Simulation summary

* a-InGaZnO (In:Ga:Zn = 2:1:1), O atom (bonded to 3 In and 1 Ga; 2.77 Å from the defect) at an O vacancy (charge 0; the missing O was bonded to 3 In and 1 Zn; nearest metals In at 1.8 Å, Zn at 2.1 Å, In at 2.3 Å, In at 2.3 Å and Ga at 3.3 Å): LAK on r²SCAN geometries (remark: such values missed their lab check; a learned potential made the glass) ¹⁷O QCC (C_Q) -2.90 MHz
* a-InGaZnO (In:Ga:Zn = 2:3:1), Zn atom (bonded to 4 O; 2.89 Å from the defect) at interstitial H (charge -1; as H on metal; nearest metals Zn at 1.7 Å, Ga at 2.0 Å, In at 2.2 Å, In at 2.3 Å and Zn at 2.9 Å): LAK on r²SCAN geometries (remark: such values missed their lab check; a learned potential made the glass; usually not the lowest form at this charge) C_Q(⁶⁷Zn) 22.6 MHz
* tetragonal Ru2Al3 (space group I4/mmm), B interstitial defect, energetically preferred site, surrounded by 2 Al and 4 Ru, B chemical potential from rhombohedral α-B: RPBE on rescaled r²SCAN geometries (remark: not checked against measurements) solution energy E_sol excluding zero-point energy 0.92 eV
* H_i in a-In-Ge-O (In:Ge = 5:1), sample #5, 155 atoms: HISS (remark: a learned potential made the glass; not checked against measurements) level depth E_C − ε(+1/-1) with each charge at its own most stable site (charge -1 limited to the hydride form) -0.72 eV, depth of the thermodynamic transition level ε(+1/-1) below the CBM, using the most stable site for each charge -0.42 eV